According to r²SCAN+rVV10, SrAg2GeTe4 in I222 has a bulk modulus of 34 GPa.